DFT results

La1 O1 Sn1(100) surface (P4/nmm), 8.1 Å thick layer / DFT-PBEsol / calculated electronic band gap 0.00 eV
α-WP2, nitrogen dopant on a phosphorus site (6-fold site), on 1 of 24 sublattice sites / DFT-HSE06 / ΔE_sub 2.12 eV
N1 Te1 Ti3 (Cmcm), tungsten dopant on a titanium site (site 2 of 2), on 1 of 18 sublattice sites / DFT-r2SCAN / density of states within about 0.4 eV of the Fermi energy 0.630 states/eV per atom
NiC4N2H8O4 (C2/m), fluorine dopant on an oxygen site, on 1 of 8 sublattice sites / PBEsol+DMFT / largest paramagnetic-state d-shell local moment at long times 1.863 μB / largest instantaneous d-shell magnetic moment 1.901 μB